Calculated properties

[DFT (r2SCAN)] Co4Ni (Immm, orthorhombic), (010) slab, 3.5 Å thick layer: work function = 4.55 eV
[BLYP] CoCu3Ni, thin (11-20)-oriented layer, ~7 Å thick, outermost Co replaced by Pt: work function = 3.97 eV
[hybrid DFT (HSE06)] P6Sc5Y (C2/m, monoclinic), (010) slab, 11.3 Å thick layer: work function = 4.36 eV
[DFT (r2SCAN)] Al3Mn (P4_2/mnm, tetragonal), (100) slab, 15.5 Å thick layer: work function = 3.72 eV